{"formula": "Fe4Ni5(301) surface", "sg": "I4/mmm", "xc": "DFT (r2SCAN)", "work function [eV]": 4.92}
{"formula": "Ho3Ga4(001) surface", "sg": "Immm", "xc": "r²SCAN+rVV10", "work function [eV]": 2.82}
{"formula": "ZrMoGe", "sg": "Pnma", "case": "(101) surface", "xc": "DFT (r2SCAN)", "work function [eV]": 3.67}
{"formula": "Mg2Ag(103) surface", "sg": "I4/mmm", "xc": "DFT (r2SCAN)", "work function [eV]": 3.96}